{"compound": "YMgPt4Ga2", "space_group": "No. 166", "method": "DFT (r2SCAN)", "resistivity times mean free path along worst axis [×10⁻¹⁶ Ω m²]": 27.0}
{"compound": "TaCoAl", "space_group": "No. 189", "method": "DFT (r2SCAN)", "resistivity times mean free path along worst axis [×10⁻¹⁶ Ω m²]": 128, "spin polarisation of current [%]": 94}
{"compound": "CuAg5Zn2", "space_group": "No. 38", "method": "DFT (r2SCAN)", "resistivity times mean free path along worst axis [×10⁻¹⁶ Ω m²]": 11.7}
{"compound": "CaPdGa3", "space_group": "No. 63", "method": "DFT (r2SCAN)", "resistivity times mean free path along worst axis [×10⁻¹⁶ Ω m²]": 25.0}